[LDA] rutile TiO2 with 1 Zr for Ti in 8 formula units, (101) film clamped to the lattice of SnO2, space group P1, the ideal rutile cell's axes (remark: the same calculation in r2SCAN+rVV10 missed its lab check; for one orientation of the dopants; the cell is polar, so this may be a frozen ferroelectric's response; r2SCAN+rVV10 missed a lab check of how strain shifts anatase's soft mode; undoped rutile TiO2 comes out much too soft): soft phonon frequency for polarization along a = 63 cm^-1, soft-mode frequency ωs in the b direction = 53 cm^-1, soft-mode frequency ωs in the c direction = 63 cm^-1, a-axis soft-mode contribution normalized to the a-axis ionic dielectric constant = 0.16, relative contribution of the soft mode to the lattice dielectric constant along b = 0.11, soft-mode fraction of the ionic dielectric constant along c = 0.11
[PBEsol] a (110) superlattice of rock-salt MgO and BeO, 2 and 1 cation planes in turn, stress-free, space group P21/m, pseudocubic axes a ≤ b (remark: the same calculation in r2SCAN+rVV10 missed its lab check): soft phonon frequency for polarization along a = 390 cm^-1, soft-mode frequency ωs in the b direction = 390 cm^-1, soft-mode frequency ωs in the c direction = 295 cm^-1, a-axis soft-mode contribution normalized to the a-axis ionic dielectric constant = 0.32, relative contribution of the soft mode to the lattice dielectric constant along b = 0.32, soft-mode fraction of the ionic dielectric constant along c = 0.22
[LDA] anatase TiO2 with 1 Te for Ti in 8 formula units, stress-free, space group P-42m, the ideal anatase cell's axes a ≤ b (remark: the same calculation in r2SCAN+rVV10 missed its lab check; functionals disagree on whether it's polar): soft phonon frequency for polarization along a = 105 cm^-1, soft-mode frequency ωs in the b direction = 105 cm^-1, soft-mode frequency ωs in the c direction = 99 cm^-1
[LDA] perovskite SrTiO3 with 1 Na for Sr and 1 F for O in 8 formula units, lowest arrangement found, stress-free, space group Cm, pseudocubic axes a ≤ b ≤ c (remark: the same calculation in r2SCAN+rVV10 missed its lab check; the cell is polar, so this may be a frozen ferroelectric's response; omits the quantum motion that keeps real SrTiO3 non-polar): soft phonon frequency for polarization along a = 47 cm^-1, soft-mode frequency ωs in the b direction = 38 cm^-1, soft-mode frequency ωs in the c direction = 38 cm^-1, a-axis soft-mode contribution normalized to the a-axis ionic dielectric constant = 0.94, relative contribution of the soft mode to the lattice dielectric constant along b = 0.15, soft-mode fraction of the ionic dielectric constant along c = 0.15
[PBEsol] perovskite BaZrO3, (001) film at 0% biaxial strain, space group C2/m, pseudocubic axes a ≤ b (remark: the same calculation in r2SCAN+rVV10 missed its lab check; its symmetry isn't settled; r2SCAN+rVV10 missed a lab check of how strain shifts anatase's soft mode): soft phonon frequency for polarization along a = 101 cm^-1, soft-mode frequency ωs in the b direction = 102 cm^-1, soft-mode frequency ωs in the c direction = 101 cm^-1, a-axis soft-mode contribution normalized to the a-axis ionic dielectric constant = 0.51, relative contribution of the soft mode to the lattice dielectric constant along b = 0.59, soft-mode fraction of the ionic dielectric constant along c = 0.11
[PBEsol] anatase cell of 16 TiO2 units in which indium replaces 2 of the titanium atoms and 1 oxygen atom is missing, lowest arrangement found, stress-free, space group Pm, the ideal anatase cell's axes a ≤ b (remark: the same calculation in r2SCAN+rVV10 missed its lab check): soft phonon frequency for polarization along a = 79 cm^-1, soft-mode frequency ωs in the b direction = 243 cm^-1, soft-mode frequency ωs in the c direction = 301 cm^-1, a-axis soft-mode contribution normalized to the a-axis ionic dielectric constant = 0.26, relative contribution of the soft mode to the lattice dielectric constant along b = 0.46, soft-mode fraction of the ionic dielectric constant along c = 0.44
[r²SCAN+rVV10] rutile-structured TiO2, (001) film clamped to the lattice of IrO2, space group P42/mnm, the ideal rutile cell's axes a ≤ b (remark: this method missed its lab check; r2SCAN+rVV10 missed a lab check of how strain shifts anatase's soft mode; undoped rutile TiO2 comes out much too soft): soft phonon frequency for polarization along a = 146 cm^-1, soft-mode frequency ωs in the b direction = 146 cm^-1, soft-mode frequency ωs in the c direction = 141 cm^-1, a-axis soft-mode contribution normalized to the a-axis ionic dielectric constant = 0.96, relative contribution of the soft mode to the lattice dielectric constant along b = 0.96, soft-mode fraction of the ionic dielectric constant along c = 1
[PBEsol] anatase TiO2 co-doped with 2 Al and 2 Sb on Ti sites per 8 formula units, lowest arrangement found, stress-free, space group C2/m, the ideal anatase cell's axes a ≤ b (remark: the same calculation in r2SCAN+rVV10 missed its lab check): soft phonon frequency for polarization along a = 169 cm^-1, soft-mode frequency ωs in the b direction = 73 cm^-1, soft-mode frequency ωs in the c direction = 375 cm^-1, a-axis soft-mode contribution normalized to the a-axis ionic dielectric constant = 0.21, relative contribution of the soft mode to the lattice dielectric constant along b = 0.14, soft-mode fraction of the ionic dielectric constant along c = 0.15